Simulation summary

We ran r2SCAN+rVV10 on the point defect As_Co in Heusler MnCo2Sn (1 out of 16) and found that its substitution energy is 1.66 eV.
When the neutral point defect Mo_W in ordered W0.5Mo0.5Ru3 (P-3m1) (48-atom cell, μi = μi(pure element)) is calculated with DFT-PBEsol, the E_f is 0.03 eV.
When the point defect Hg_Al (site 4 of 6) in Ru2NiAgAl6 (C2) (1 out of 18) is calculated with BEEF-vdW (remark: doubtful: it includes the strain energy of another functional's geometry), the substitution energy is 2.23 eV.
When the neutral point defect Vac_Tl in TlCuHfSe3 (Cmcm) (calculated in a cell of 36 atoms) is calculated with DFT-HSE06, the calculated widest band gap in the vicinity of the Fermi level is 1.287 eV and the calculated energy separation between the highest filled and lowest empty states is 0.000 eV.
We ran PET-OMat-S (machine-learned potential) on a neutral Cu vacancy (site 4 of 4) in AuCu7Sn8 (P-3m1) (48-atom cell, from the pure elements) and found that its E_f is 0.54 eV.
We ran DFT-PBEsol on the point defect Sb_S (site 2 of 3) in a sheet of ordered SnS1.5Te0.5 (1 out of 18) (remark: doubtful) and found that its work function is 5.51 eV.
We ran SCAN+rVV10 on the point defect Zr_La (6-fold site) in La3Al2 (P4/mbm) (1 out of 18) (remark: doubtful: it includes the strain energy of another functional's geometry) and found that its substitution energy is 0.60 eV.
When a neutral Si-on-Cu antisite in ZrTiCu2Si4 (P4mm) (32-atom cell) is calculated with DFT-HSE06, the near-Fermi-level density of states (DOS, window half-width ≈ 0.4 eV) is 0.198 states/eV per atom.
When the point defect P_N in Mn6FeGaN2 (Fm-3m) (1 out of 8) is calculated with MACE-MPA-0 (machine-learned potential), the substitution energy is 1.86 eV.
We ran r2SCAN+SOC on Pb substituting for Al (site 2 of 3) in La2Au3AgAl4 (C222) (1 in 12) and found that its substitution energy is 1.13 eV.
When the neutral point defect Vac_Ti (next to 4 Al and 8 Ti) in Ti4CuAl (P4/mmm) (calculated in a cell of 24 atoms) is calculated with BEEF-vdW, the near-Fermi-level density of states (DOS, window half-width ≈ 0.4 eV) is 1.007 states/eV per atom.
We ran DFT-PBEsol on a (100) film of ZrPd2Al5 (about 10 Å thick (on the ordered crystal's own axes), with Ga for the outermost Al) and found that its near-Fermi-level density of states (DOS, window half-width ≈ 0.2 eV) is 0.399 states/eV per atom.
We ran PET-OMat-S (machine-learned potential) on a neutral Cu-on-Ge antisite (site 1 of 3) in Ca2Cu3AlGe4 (P-4m2) (30-atom cell, from the pure elements) and found that its E_f is 0.30 eV.
When the point defect La_Ba in BaPbSn2O6 (Pmm2) (1 out of 4) is calculated with DFT-HSE06 (remark: doubtful: it includes the strain energy of another functional's geometry), the substitution energy is -0.69 eV.
We ran DFT-PBEsol on the point defect Co_Fe (8-fold site) in Fe3Ni (P2/m) (16.7% Co doping) and found that its near-Fermi-level density of states (DOS, window half-width ≈ 0.4 eV) is 0.986 states/eV per atom, its spin polarization near EF is -39.74 %, its total spin magnetic moment of the cell is 15.79 μB and its largest single-site spin moment (m_max) is 2.585 μB.
When SrIr2SnSb (P4/nmm) is calculated with optB86b-vdW (remark: doubtful: it includes the strain energy of another functional's geometry), the ΔEf is -0.50 eV/atom.
When TaNb4 (I4/m) is calculated with PET-MAD-S 1.6 (machine-learned potential), the bulk modulus K is 111 GPa.
We ran r2SCAN+D4+SOC on Na2ThP2 (P-3m1) (remark: doubtful: it includes the strain energy of another functional's geometry) and found that its ΔEf is -1.03 eV/atom.
We ran DFT-HSE06 on a (100)-oriented surface of CdHg2SSe2 (Cmc2_1) (slab thickness = 6.4 Å) and found that its E_surf is 0.16 J/m2.
We ran r2SCAN+D3(BJ) on WSSe (P-6m2) and found that its a-axis lattice constant is 3.231 Å, its unit-cell parameter c is 12.74 Å, its D_calc is 8.501 g/cm3, its mean NN distance is 2.469 Å and its mean bond length at the Se site for 3-fold coordination is 2.518 Å.
When a neutral B vacancy in Ba2SrB2O6 (C2/m) (33-atom cell) is calculated with DFT-r2SCAN, the calculated widest band gap in the vicinity of the Fermi level is 2.055 eV and the calculated energy separation between the highest filled and lowest empty states is 1.105 eV.
We ran DFT-r2SCAN on the point defect Au_Ni in Ni2SiO4 spinel (1 out of 16) and found that its a-axis lattice constant is 8.092 Å, its average distance from the impurity site to the 6 nearest atoms is 2.257 Å and its ΔV/V (per-atom volumes) is 1.893 %.
When the neutral point defect Vac_Zn (next to 14 Zn) in HfAgZn14 (Amm2) (calculated in a cell of 32 atoms) is calculated with DFT-r2SCAN, the near-Fermi-level density of states (DOS, window half-width ≈ 0.4 eV) is 0.283 states/eV per atom.
We ran DFT-HSE06 on SrPO3F (P2_1/c) and found that its ΔEf is -3.00 eV/atom.